Simulation summary

When Be2TeSe [No. 65] is calculated with DFT-LDA, the ε(0) is 8. When AlPTeSe3 [P1] is calculated with GGA-PBEsol (remark: doubtful), the ε(0) is 12. When magnesium acetylide [No. 12] is calculated with r²SCAN, the ε(0) is 13. When Sr2Sc2Si2PN5 [No. 1] is calculated with r²SCAN, the ε(0) is 18.